Formula & System & Functional & Remark & Result \\
\hline
gaseous Ru(allyl)⁻ & singlet, anion of: (allyl)ruthenium & ωB97X-D3(BJ) & a ground state's spin is unsure; lacks the spin-orbit correction & Hirshfeld charge on the Ru atom -0.41 e; Hirshfeld charge on the allyl ligand -0.59 e \\
gaseous Ru(C6H6)(cod) & name: (benzene)(1,5-cyclooctadiene)ruthenium & ωB97X-D3(BJ) & - & Hirshfeld charge on the Ru atom 0.33 e; Hirshfeld charge on the benzene ligand 0.03 e; Hirshfeld charge on the 1,5-cyclooctadiene ligand -0.36 e \\
gaseous Ru(C6H6)⁺ & doublet, cation of: (benzene)ruthenium & ωB97X-D3(BJ) & - & Hirshfeld charge on the Ru atom 0.56 e; Hirshfeld charge on the benzene ligand 0.44 e; Hirshfeld spin population on the Ru atom 0.91; Hirshfeld spin population on the benzene ligand 0.09 \\
gaseous RuI(CO)4⁻ & singlet, anion of: tetracarbonyliodoruthenium & ωB97X-D3(BJ) & - & Hirshfeld charge on the Ru atom 0.11 e; Hirshfeld charge on the I atom -0.44 e; least positive Hirshfeld charge on one carbonyl ligand -0.23 e; most positive Hirshfeld charge on one carbonyl ligand -0.11 e \\
gaseous RuCl(OH)⁻ & quartet, anion of: chloro(hydroxo)ruthenium & ωB97X-D3(BJ) & - & Hirshfeld charge on the Ru atom -0.09 e; Hirshfeld charge on the Cl atom -0.49 e; Hirshfeld charge on the hydroxo ligand -0.42 e; Hirshfeld spin population on the Ru atom 2.74; Hirshfeld spin population on the Cl atom 0.12; Hirshfeld spin population on the hydroxo ligand 0.14 \\
gaseous RuCpEt(CO)⁻ & doublet, rearranged, anion of: carbonyl(cyclopentadienyl)(ethyl)ruthenium & ωB97X-D3(BJ) & - & Hirshfeld charge on the Ru atom 0.21 e; Hirshfeld spin population on the Ru atom 0.79 \\
gaseous RuF2⁻ & quartet, anion of: ruthenium difluoride & ωB97X-D3(BJ) & - & Hirshfeld charge on the Ru atom -0.11 e; Hirshfeld charge on each F atom -0.45 e; Hirshfeld spin population on the Ru atom 2.77; Hirshfeld spin population on each F atom 0.12 \\
gaseous RuS & name: ruthenium monosulfide & ωB97X-D3(BJ) & - & Hirshfeld charge on the Ru atom 0.32 e; Hirshfeld charge on the S atom -0.32 e; Hirshfeld spin population on the Ru atom 3.14; Hirshfeld spin population on the S atom 0.86 \\
gaseous RuOCl2⁺ & doublet, cation of: dichlorooxoruthenium & ωB97X-D3(BJ) & - & Hirshfeld charge on the Ru atom 0.82 e; Hirshfeld charge on the O atom -0.04 e; Hirshfeld charge on each Cl atom 0.11 e; Hirshfeld spin population on the Ru atom 0.66; Hirshfeld spin population on the O atom -0.12; Hirshfeld spin population on each Cl atom 0.23 \\
gaseous RuF3⁺ & triplet, cation of: ruthenium trifluoride & ωB97X-D3(BJ) & a ground state's spin is unsure & Hirshfeld charge on the Ru atom 1.22 e; least positive Hirshfeld charge on one F atom -0.10 e; most positive Hirshfeld charge on one F atom -0.06 e; Hirshfeld spin population on the Ru atom 1.74; lowest Hirshfeld spin population on one F atom -0.01; highest Hirshfeld spin population on one F atom 0.14 \\
gaseous RuO2Br2⁻ & doublet, anion of: dibromodioxoruthenium & ωB97X-D3(BJ) & - & Hirshfeld charge on the Ru atom 0.51 e; Hirshfeld charge on each O atom -0.42 e; Hirshfeld charge on each Br atom -0.34 e; Hirshfeld spin population on the Ru atom 0.46; lowest Hirshfeld spin population on one O atom 0.28; highest Hirshfeld spin population on one O atom 0.31 \\
gaseous Ru(CO)2 & name: dicarbonylruthenium & ωB97X-D3(BJ) & - & Hirshfeld charge on the Ru atom 0.25 e; Hirshfeld charge on each carbonyl ligand -0.13 e \\
gaseous Ru(OH)2 & name: dihydroxoruthenium & ωB97X-D3(BJ) & - & Hirshfeld charge on the Ru atom 0.56 e; Hirshfeld charge on each hydroxo ligand -0.28 e; Hirshfeld spin population on the Ru atom 3.48; Hirshfeld spin population on each hydroxo ligand 0.26 \\
gaseous Ru(C6H6)2⁺ & doublet, cation of: bis(benzene)ruthenium & ωB97X-D3(BJ) & - & Hirshfeld charge on the Ru atom 0.36 e; least positive Hirshfeld charge on one benzene ligand 0.31 e; most positive Hirshfeld charge on one benzene ligand 0.33 e; Hirshfeld spin population on the Ru atom 0.64; lowest Hirshfeld spin population on one benzene ligand 0.12; highest Hirshfeld spin population on one benzene ligand 0.24 \\
gaseous RuI(CO)3 & name: tricarbonyliodoruthenium & ωB97X-D3(BJ) & - & Hirshfeld charge on the Ru atom 0.27 e; Hirshfeld charge on the I atom -0.28 e; least positive Hirshfeld charge on one carbonyl ligand -0.06 e; most positive Hirshfeld charge on one carbonyl ligand 0.03 e; Hirshfeld spin population on the Ru atom 0.98; Hirshfeld spin population on the I atom 0.00 \\
gaseous Ru(allyl)Br(CO)3 & name: (allyl)bromotricarbonylruthenium & ωB97X-D3(BJ) & - & Hirshfeld charge on the Ru atom 0.32 e; Hirshfeld charge on the allyl ligand -0.03 e; Hirshfeld charge on the Br atom -0.32 e; least positive Hirshfeld charge on one carbonyl ligand -0.01 e; most positive Hirshfeld charge on one carbonyl ligand 0.03 e \\